formula; space group; case; functional; remark; result
4H-SiC; P6₃mc, hexagonal; arsenic interstitial defect, at the chemical-potential limit giving the lowest formation energy, Δμ(As) = 0 eV (elemental reference); r2SCAN with HSE06 band edges; "a lower state may be missing; an unsure finite-size correction; not checked against measurements"; formation energy (charge +4, Fermi level at VBM) 5.84 eV
ZrO₂; P4₂/nmc, tetragonal; argon interstitial defect, at the chemical-potential limit giving the lowest formation energy, Δμ(Ar) = 0 eV (elemental reference); r2SCAN with HSE06 band edges; "a lower state may be missing; not checked against measurements"; "formation energy (charge +3, Fermi level at VBM) 2.22 eV; formation energy (charge +2, Fermi level at VBM) 3.21 eV; formation energy (charge +1, Fermi level at VBM) 6.00 eV; formation energy (charge 0, Fermi level at VBM) 7.45 eV; formation energy (charge -1, Fermi level at VBM) 12.60 eV; defect formation energy with E_F halfway between the VBM and CBM 7.45 eV"